[N12] FrBaF3 [R3c]: cell volume per atom = 25.1 Å³ per atom
[r2SCAN] BaMg2Au2 [I4/mmm]: N(E) within ~0.2 eV of EF = 0.441 states/eV per atom
[PBEsol] CoPtSi4 [R-3m]: lowest optical phonon frequency at Γ (imaginary shown as negative) = 86.64 1/cm, 300 K lattice-scattering resistivity in the basal plane = 10.70 μΩ cm, ρph(300 K) along c = 15.63 μΩ cm, electron-phonon coupling parameter = 0.267, electronic mean free path at T = 300 K = 15.26 nm
[LDA] Mg2CdI6 [C2/m]: calculated E_gap = 2.25 eV
[HSE06+D3(BJ)] TiSn2Se6 [P-31m]: elastic modulus C44 = 14.46 GPa, Hill-averaged Poisson ratio = 0.255
[PBEsol] K2AlTlTe4 [I-42m]: electron effective mass m* = 0.27 m_e
[PET-OMat-S (machine-learned potential)] Rh3Ru [Pm-3m] (remark: without LO-TO splitting): ω_max(Γ) = 201 1/cm
[evGW0@r²SCAN] InGa4PAs4 [R3m], at 2 gigapascals: calculated lowest direct bandgap = 1.311 eV